DFT results

Compound & Symmetry & Theory & Result \\
\hline
NaSbPo$_2$ & C2/c & r²SCAN+rVV10 & electrons per atom (filled shells, Sb 5s) 1.9; band centre from the Fermi level (filled shells, Sb 5s) -8.85 eV; electrons per atom (filled shells, Sb 5p) 2.9; band centre from the Fermi level (filled shells, Sb 5p) -3.13 eV; electrons per atom (filled shells, Po 6p) 4.5; band centre from the Fermi level (filled shells, Po 6p) -1.97 eV \\
SrRh2PdGa4 & R-3m & DFT (r2SCAN) & electrons per atom (filled shells, Rh 4d) 8.4; band centre from the Fermi level (filled shells, Rh 4d) -2.60 eV; electrons per atom (filled shells, Pd 4d) 9.2; band centre from the Fermi level (filled shells, Pd 4d) -3.99 eV; electrons per atom (filled shells, Ga 4s) 1.2; band centre from the Fermi level (filled shells, Ga 4s) -6.72 eV \\
Co$_{19}$Si$_8$B$_4$ & C2 & DFT (r2SCAN) & electrons per atom (filled shells, Co 3d) 7.9; band centre from the Fermi level (filled shells, Co 3d) -2.47 eV; electrons per atom (filled shells, Si 3p) 3.0; band centre from the Fermi level (filled shells, Si 3p) -4.90 eV; electrons per atom (filled shells, B 2p) 2.7; band centre from the Fermi level (filled shells, B 2p) -5.37 eV \\
Ga$_{16}$Ir$_7$Ti$_6$ & Fm-3m & DFT (r2SCAN) & electrons per atom (filled shells, Ga 4p) 2.2; band centre from the Fermi level (filled shells, Ga 4p) -3.99 eV \\
TiHfS$_4$ & P2/m & r²SCAN+rVV10 & electrons per atom (filled shells, Hf 5d) 2.7; electrons per atom (filled shells, Ti 3d) 2.6; electrons per atom (filled shells, S 3p) 4.6; band centre from the valence band top (filled shells, S 3p) -2.71 eV \\
AgSr$_2$N & Cmcm & DFT (r2SCAN) & electrons per atom (filled shells, Ag 4d) 9.9; band centre from the Fermi level (filled shells, Ag 4d) -4.74 eV; electrons per atom (filled shells, N 2p) 4.8; band centre from the Fermi level (filled shells, N 2p) -1.25 eV \\
CoCr$_2$P$_3$ & Pm & DFT (r2SCAN) & electrons per atom (filled shells, Cr 3d) 5.3; band centre from the Fermi level (filled shells, Cr 3d) -2.50 eV; electrons per atom (filled shells, Co 3d) 7.9; band centre from the Fermi level (filled shells, Co 3d) -2.39 eV; electrons per atom (filled shells, P 3p) 3.6; band centre from the Fermi level (filled shells, P 3p) -4.69 eV \\
Bi$_4$RhNi$_2$ & C2/m & DFT (r2SCAN) & electrons per atom (filled shells, Bi 6p) 3.2; band centre from the Fermi level (filled shells, Bi 6p) -3.21 eV \\
Ga$_4$Ru$_5$Nb & P4/mmm & DFT (r2SCAN) & electrons per atom (filled shells, Ga 4p) 2.0; band centre from the Fermi level (filled shells, Ga 4p) -3.96 eV \\
C$_{22}$H$_{30}$O$_6$S$_2$ & P-1 & r²SCAN+rVV10 & electrons per atom (filled shells, C 2p) 2.9; band centre from the valence band top (filled shells, C 2p) -4.87 eV; electrons per atom (filled shells, H 1s) 0.7; band centre from the valence band top (filled shells, H 1s) -5.09 eV; electrons per atom (filled shells, O 2p) 4.6; band centre from the valence band top (filled shells, O 2p) -4.19 eV \\
La3Rh2Ge3 & Cmcm & DFT (r2SCAN) & electrons per atom (filled shells, La 5d) 2.1; band centre from the Fermi level (filled shells, La 5d) -2.23 eV; electrons per atom (filled shells, La 4f) 0.2; band centre from the Fermi level (filled shells, La 4f) -1.60 eV; electrons per atom (filled shells, Rh 4d) 8.3; band centre from the Fermi level (filled shells, Rh 4d) -2.54 eV \\
CdCu$_2$GeSe$_3$S & Cm & DFT (r2SCAN) & electrons per atom (filled shells, Cu 3d) 9.8; band centre from the valence band top (filled shells, Cu 3d) -1.90 eV; electrons per atom (filled shells, Cd 4d) 10; band centre from the valence band top (filled shells, Cd 4d) -9.01 eV; electrons per atom (filled shells, Ge 4s) 1.3; band centre from the valence band top (filled shells, Ge 4s) -10.29 eV \\
HfTe$_4$Br$_6$ & P-1 & r²SCAN+rVV10 & electrons per atom (filled shells, Hf 5d) 2.5; electrons per atom (filled shells, Te 5s) 1.9; band centre from the valence band top (filled shells, Te 5s) -10.71 eV; electrons per atom (filled shells, Te 5p) 3.7; band centre from the valence band top (filled shells, Te 5p) -2.48 eV; electrons per atom (filled shells, Br 4p) 5.4 \\
Bi$_4$InSr$_2$ & P-4m2 & r²SCAN+rVV10 & electrons per atom (filled shells, In 5s) 1.2; band centre from the Fermi level (filled shells, In 5s) -5.54 eV; electrons per atom (filled shells, In 5p) 1.9; electrons per atom (filled shells, Bi 6s) 1.8; band centre from the Fermi level (filled shells, Bi 6s) -10.43 eV; electrons per atom (filled shells, Bi 6p) 3.8 \\
CdPt$_5$As & P4/mmm & DFT (r2SCAN) & electrons per atom (filled shells, As 4p) 3.4; band centre from the Fermi level (filled shells, As 4p) -5.54 eV \\
La$_3$SbI$_3$ & I4$_1$32 & r²SCAN+rVV10 & electrons per atom (filled shells, Sb 5p) 3.5; band centre from the Fermi level (filled shells, Sb 5p) -2.86 eV; electrons per atom (filled shells, I 5p) 5.2; band centre from the Fermi level (filled shells, I 5p) -5.02 eV \\
PdAgCs$_2$Cl$_5$ & P4/mmm & r²SCAN+rVV10 & electrons per atom (filled shells, Cl 3p) 5.6; band centre from the valence band top (filled shells, Cl 3p) -2.78 eV \\
AuCuCa$_2$ & P2$_1$/m & DFT (r2SCAN) & electrons per atom (filled shells, Cu 3d) 9.9; band centre from the Fermi level (filled shells, Cu 3d) -2.86 eV; electrons per atom (filled shells, Au 5d) 9.8; band centre from the Fermi level (filled shells, Au 5d) -5.08 eV \\
A-site-ordered perovskite Fe$_4$Cu$_3$CeO$_{12}$ & - & r²SCAN+U & electrons per atom (filled shells, Ce 5d) 1.4; band centre from the Fermi level (filled shells, Ce 5d) -4.22 eV; electrons per atom (filled shells, Ce 4f) 0.9; band centre from the Fermi level (filled shells, Ce 4f) -2.19 eV; electrons per atom (filled shells, Cu 3d) 9.1; band centre from the Fermi level (filled shells, Cu 3d) -3.17 eV \\
AuRh$_4$La$_2$As$_3$ & P-4m2 & DFT (r2SCAN) & electrons per atom (filled shells, La 5d) 2.1; band centre from the Fermi level (filled shells, La 5d) -2.88 eV; electrons per atom (filled shells, La 4f) 0.2; band centre from the Fermi level (filled shells, La 4f) -1.95 eV; electrons per atom (filled shells, Rh 4d) 8.3; band centre from the Fermi level (filled shells, Rh 4d) -2.75 eV \\
GaTi$_2$Zr & P2/m & DFT (r2SCAN) & electrons per atom (filled shells, Ga 4p) 2.5; band centre from the Fermi level (filled shells, Ga 4p) -2.29 eV \\
RhGeS & P2$_1$ & DFT (r2SCAN) & electrons per atom (filled shells, Ge 4s) 1.5; band centre from the valence band top (filled shells, Ge 4s) -8.20 eV; electrons per atom (filled shells, Ge 4p) 2.4; band centre from the valence band top (filled shells, Ge 4p) -3.29 eV; electrons per atom (filled shells, Rh 4d) 8.1; band centre from the valence band top (filled shells, Rh 4d) -2.98 eV \\
C$_9$H$_{11}$FN$_2$O$_3$ & P-1 & r²SCAN+rVV10 & electrons per atom (filled shells, C 2p) 2.6; band centre from the valence band top (filled shells, C 2p) -4.61 eV; electrons per atom (filled shells, H 1s) 0.7; band centre from the valence band top (filled shells, H 1s) -4.66 eV; electrons per atom (filled shells, O 2p) 4.6; band centre from the valence band top (filled shells, O 2p) -3.17 eV \\
CuNi$_3$Ti$_4$ & P2 & DFT (r2SCAN) & electrons per atom (filled shells, Ti 3d) 3.0; band centre from the Fermi level (filled shells, Ti 3d) -2.07 eV; electrons per atom (filled shells, Ni 3d) 8.8; band centre from the Fermi level (filled shells, Ni 3d) -2.45 eV; electrons per atom (filled shells, Cu 3d) 9.6; band centre from the Fermi level (filled shells, Cu 3d) -3.77 eV \\
GaCoY$_2$ & P2$_1$/m & DFT (r2SCAN) & electrons per atom (filled shells, Ga 4p) 2.5; band centre from the Fermi level (filled shells, Ga 4p) -1.94 eV \\
Zr$_4$PTe$_5$ & C2/m & r²SCAN+rVV10 & electrons per atom (filled shells, Zr 4d) 3.0; band centre from the Fermi level (filled shells, Zr 4d) -2.72 eV; electrons per atom (filled shells, P 3p) 3.7; band centre from the Fermi level (filled shells, P 3p) -4.20 eV; electrons per atom (filled shells, Te 5s) 1.8; band centre from the Fermi level (filled shells, Te 5s) -11.18 eV \\
Mg2CoBr6 & P-31m & r²SCAN+U+rVV10 & electrons per atom (filled shells, Co 3d) 7.3; band centre from the valence band top (filled shells, Co 3d) -3.14 eV; electrons per atom (filled shells, Br 4p) 5.6; band centre from the valence band top (filled shells, Br 4p) -1.65 eV \\
Ir$_3$Lu$_5$ & P6$_3$/mcm & DFT (r2SCAN) & electrons per atom (filled shells, Lu 5d) 2.1; band centre from the Fermi level (filled shells, Lu 5d) -2.76 eV; electrons per atom (filled shells, Lu 4f) 14; band centre from the Fermi level (filled shells, Lu 4f) -4.84 eV; electrons per atom (filled shells, Ir 5d) 8.1; band centre from the Fermi level (filled shells, Ir 5d) -2.76 eV \\
GaNi$_4$Mn & C2/m & DFT (r2SCAN) & electrons per atom (filled shells, Mn 3d) 5.6; band centre from the Fermi level (filled shells, Mn 3d) -2.83 eV; electrons per atom (filled shells, Ni 3d) 8.9; band centre from the Fermi level (filled shells, Ni 3d) -1.81 eV; electrons per atom (filled shells, Ga 4s) 1.3; band centre from the Fermi level (filled shells, Ga 4s) -7.67 eV \\
La2NSe & R3m & DFT (r2SCAN) & electrons per atom (filled shells, La 5d) 1.6; band centre from the Fermi level (filled shells, La 5d) -2.64 eV; electrons per atom (filled shells, La 4f) 0.2; band centre from the Fermi level (filled shells, La 4f) -2.40 eV; electrons per atom (filled shells, N 2p) 4.0; band centre from the Fermi level (filled shells, N 2p) -2.72 eV \\
Sn$_4$AuSe$_2$S & P2/m & r²SCAN+rVV10 & electrons per atom (filled shells, Au 5d) 9.6; band centre from the Fermi level (filled shells, Au 5d) -5.26 eV; electrons per atom (filled shells, Sn 5s) 1.8; band centre from the Fermi level (filled shells, Sn 5s) -6.63 eV; electrons per atom (filled shells, Sn 5p) 2.0; electrons per atom (filled shells, Se 4p) 4.4 \\
InCuPt$_2$ & P4/mmm & DFT (r2SCAN) & electrons per atom (filled shells, Pt 5d) 9.1; band centre from the Fermi level (filled shells, Pt 5d) -3.24 eV; electrons per atom (filled shells, Cu 3d) 9.7; band centre from the Fermi level (filled shells, Cu 3d) -2.55 eV; electrons per atom (filled shells, In 5s) 1.2; band centre from the Fermi level (filled shells, In 5s) -6.63 eV \\